| crystal | symmetry | system | functional | remark | result |
|---|---|---|---|---|---|
| decomposition of adsorbed CH$_2$NH to adsorbed CHNH and adsorbed H on the nitrogen-terminated (10$\bar{1}$1) face of ε-TaN | - | - | rev-vdW-DF2 | - | r(C···H) of the scissile bond in the transition structure 1.72 Å; ν‡ (magnitude of the imaginary frequency, fixed slab) 738 cm⁻¹; net Bader charge on the adsorbate in the activated complex -1.18 e; ΔE$_{ZPE}$‡ for the forward reaction -0.12 eV |
| clean Si(111)-2×2 adatom surface | - | neutral Ga atom on Si's site, 1.54 nm² cell | r2SCAN+rVV10 | this method missed its lab check; the reference has a trapped carrier, so it depends on that one's depth | segregation energy from the sixth atomic layer to an adatom's place (negative if favourable) -1.04 eV; segregation energy from the sixth atomic layer to the top atomic layer (a site that bears an adatom) (negative if favourable) -0.69 eV; segregation energy from the sixth atomic layer to the top atomic layer (a threefold site) (negative if favourable) -0.61 eV; segregation energy from the sixth atomic layer to the second atomic layer, negative if favourable -0.40 eV; subsurface segregation energy from layer 6 to layer 3, negative if favored -0.33 eV |
| low-density SiO$_2$ glass | - | one Cl2 molecule, at one cell's bottleneck, in a ring of 8 Si and 8 O atoms, centred 2.86 Å from the nearest atom of the undisturbed glass, closest contact Cl to O 2.93 Å | rev-vdW-DF2 on r2SCAN+rVV10 geometries | not checked against measurements; the glass is a bond-switching model | gas permeation barrier, taken as the maximum insertion energy along the easiest path through the glass with respect to the free gas -0.08 eV; E$_a$ for diffusion (highest transition state on the easiest route through the glass vs. the most stable site) 0.41 eV |
| a-Ru$_{54}$Ta$_{36}$N$_{10}$ | - | melt-quenched, atoms at rest | r2SCAN + Kubo-Greenwood on PBEsol geometries | this method missed its lab check on glasses; a learned potential made the glass | residual resistivity 161 uOhm cm |
| the reaction CCN* → C2* + N* on Al/Ni-terminated NiAl(110) | - | - | r2SCAN+rVV10//rev-vdW-DF2 | not checked against measurements | reaction energy with each species adsorbed separately -0.54 eV |
| interstitial B at the coincidence interface of RhAl(110) with O-terminated α-quartz SiO2(0001) | - | one solute atom per 1.25 nm², matched at 10:6 surface cells, rotated by 0°, SiO2 strained by 0.9% and -1.1% | RPBE | the same calculation in r2SCAN missed its lab check; an idealized interface, with no sites tried inside the SiO2; the partner has distorted; a lower structure may exist; the conductor would break within itself first; the fracture surfaces are metastable; the bare oxygen-rich face may have a lower form | solute-induced change in the work of separation per solute atom in the Rice-Wang model, solute on the RhAl side after fracture (negative = embrittling) 0.05 eV |
| gas-phase reaction SnMe3(OPh) → SnMe3 + OPh | - | - | PBE0-D3(BJ) | - | Sn-O bond distance to the departing ligand in the reactant complex 2.008 Å; total Wiberg-Mayer bond order to the dissociating ligand 0.63; relaxed force constant of the cleaved bond, before cleavage 260 N/m; Σq_Bader over the atoms of the leaving ligand, reactant state -0.72 e; non-ZPE-corrected dissociation energy to fragments in their unrelaxed geometries 320 kJ/mol |
| ligand-exchange pathway from TiCl$_4$ + SiH$_2$Cl$_2$ to TiHCl$_3$ + SiHCl$_3$ in the gas phase | - | - | transition-state theory with Eckart tunneling on PBE0-D3(BJ)//ωB97X-D3(BJ) | not checked against measurements; part of the path wasn't followed, so the barrier may be higher | log₁₀ of the rate coefficient in cm³ molecule⁻¹ s⁻¹ at 100 °C in the high-pressure limit -28.5; log₁₀ of the rate coefficient in cm³ molecule⁻¹ s⁻¹ at 200 °C in the high-pressure limit -25.6; log₁₀ of the rate coefficient in cm³ molecule⁻¹ s⁻¹ at 300 °C in the high-pressure limit -23.7; log₁₀ of the rate coefficient in cm³ molecule⁻¹ s⁻¹ at 400 °C in the high-pressure limit -22.3 |
| K-Zn-Bi compound K$_6$ZnBi$_5$ | Pmmn | r2SCAN structure, axes a < c < b | PBEsol | without dispersion, so weakly bound layers or chains may lie too far apart; its Fermi surface is small, so slight doping could change this greatly | resistivity–mean free path product for transport along a, constant-λ approximation 53.8 ×10⁻¹⁶ Ω m²; ρλ along the b axis at constant λ 5480 ×10⁻¹⁶ Ω m²; (ρ₀λ)_c, constant mean free path 9230 ×10⁻¹⁶ Ω m²; ρλ (constant λ, from direction-averaged σ) 159 ×10⁻¹⁶ Ω m² |
| clean Ru(0001) | - | reaction Et* → CH2=CH2* + H* (ligand's decomposition on a metal; following C2H6 → Et* + H), 1.01 nm² cell | r2SCAN+rVV10 | - | q$_B$(reacting H, TS) -0.05 e |
| C at the coincidence interface of Mo(110) with Ti-terminated TiN(111) | - | one solute atom per 0.98 nm², matched at 14:13 surface cells, rotated by 0.8°, TiN strained by 0.2% and -2.7% | r2SCAN | not checked against measurements; an idealized interface, with no sites tried inside the TiN | free-surface segregation energy (interstitial, bulk Mo reference, solute on the Mo fracture face, negative = binding) -1.58 eV |
| gaseous Hf(OH) | - | name: hydroxohafnium | binary-encounter-Bethe (BEB) theory on Hartree-Fock orbitals with an ωB97M-V threshold | not checked against measurements; its ionization threshold is unsure; Hartree-Fock's electronic state may differ from DFT's | total electron impact ionisation cross-section at 50 eV 7.99 Å²; total electron impact ionisation cross-section at 70 eV 7.86 Å²; total electron impact ionisation cross-section at 100 eV 7.30 Å²; total electron impact ionisation cross-section at 200 eV 5.56 Å²; total electron impact ionisation cross-section at 500 eV 3.22 Å²; total electron impact ionisation cross-section at 1000 eV 1.95 Å² |